formula, space group, system, functional, remark, defect formation enthalpy ΔH_f [eV]
HfZr3O8, #25, "neutral Hf-on-Zr antisite defect (Hf(Zr)) (site 2 of 2), 24-atom cell, from the pure elements", SCAN, doubtful: it includes the strain energy of another functional's geometry, -0.1